Simulation summary

EtCpH adsorbed on Al-terminated Ni2Al3(10-11), EtCpH: 1-ethylcyclopentadiene | rev-vdW-DF2 | shortest bond from adsorbate C to surface Al 2.09 Å | longest C-C bond length within the adsorbate 1.56 Å